Formula & System & Theory & Remark & ⟨Z*$_{aa}$⟩ of Na [e] & Average Z*$_{bb}$(Na) [e] & Site-averaged BEC of Na along c [e] & ⟨Z*$_{aa}$⟩ of Ta [e] & Average Z*$_{bb}$(Ta) [e] & Site-averaged BEC of Ta along c [e] \\
\hline
perovskite-type NaTaO$_3$ & (110) film at +2% biaxial strain, space group Pna21, pseudocubic axes a ≤ b & PBEsol on r2SCAN+rVV10 geometries & not checked against measurements & 1.08 & 1.08 & 1.10 & 8.34 & 8.34 & 8.16 \\